When C$_{14}$H$_4$I$_6$N$_4$ (P$\bar{1}$, No. 2) is calculated with PET-MAD-S 1.6+D3(BJ) (machine-learned potential), the bulk modulus is 10 GPa.
We ran r2SCAN on Al$_4$NiRu$_2$ (R$\bar{3}$m, No. 166) and found that its density of states within about 0.2 eV of the Fermi level is 0.444 states/eV per atom, its shear modulus (Hill average) is 62.31 GPa, its Young's modulus (Hill average) is 166.2 GPa, its elastic constant C11 is 276.4 GPa, its elastic constant C12 is 120.5 GPa and its elastic constant C13 is 123.5 GPa.